First-principles data

formula  space group  method  result
Zr6NiAu2  P-62m  r2SCAN  Zr 4d projected DOS at the Fermi level (states/eV per Zr atom) 1.47; Ni 3d projected DOS at the Fermi level (states/eV per Ni atom) 0.46; Au 5d projected DOS at the Fermi level (states/eV per Au atom) 0.18
pachnolite (NaCaAlF6·H2O)  -  r2SCAN  r²SCAN bandgap excluding SOC 7.76 eV
YFe5Al  Pnma  r2SCAN  Bader partial charge averaged over Y sites 1.60 e; Bader partial charge averaged over Fe sites -0.45 e; Bader partial charge averaged over Al sites 0.67 e
Ni2Zn  P2/m  r2SCAN  magnetic moment 0.21 μB/atom